Simulation summary

Task: estimate the r2SCAN meta-GGA result for Y$_{2}$WMnSi$_{2}$C [Cm].
Answer: DOS at E$_{F}$ with SOC 0.42 per eV per atom and E$_{coh}$ (SOC) 5.73 eV atom⁻¹

Task: estimate the r2SCAN meta-GGA result for Ba$_{2}$Au$_{2}$SnP [P-6m2].
Answer: density of states at the Fermi level 0.49 per eV per atom

Task: estimate the r2SCAN meta-GGA result for Y$_{4}$Fe$_{2}$InGe$_{4}$ [C2/m].
Answer: mean Bader effective charge Q$_{B}$ of Y 1.59 e, mean Bader effective charge Q$_{B}$ of Fe 0.00 e, mean Bader effective charge Q$_{B}$ of In -0.64 e and mean Bader effective charge Q$_{B}$ of Ge -1.43 e

Task: estimate the r²SCAN+rVV10 result for K$_{2}$MgHfSe$_{4}$ [P2/m].
Answer: calculated SOC-corrected minimum direct gap 1.20 eV

Q: What does r2SCAN meta-GGA give for LaPt2Al3 [C2/m]?
A: The optical absorption per unit volume of a small spherical particle in water between 400 and 700 nm is 23 μm²/μm³ and the optical absorption per unit volume of a small spherical particle in water between 700 and 1350 nm is 4.9 μm²/μm³.

Task: estimate the r²SCAN+U result for Sr$_{6}$CoRu$_{2}$O$_{12}$ [C2/m].
Answer: unsigned quadrupole coupling constant (QCC) of Ru 15.9 MHz and highest Ru NQR frequency 4.65 MHz

Q: What does r²SCAN with spin–orbit coupling give for C$_{14}$H$_{18}$N$_{4}$ [Pc]?
A: The VB spin splitting is 0.00 meV and the CB spin splitting is 0.00 meV.

Q: What does r2SCAN meta-GGA give for the 119Sn Mössbauer resonance in BaCuSn$_{2}$ [Cmcm]?
A: The average Mössbauer isomer shift (IS) referenced to CaSnO$_{3}$ or SnO$_{2}$ is 2.07 mm/s.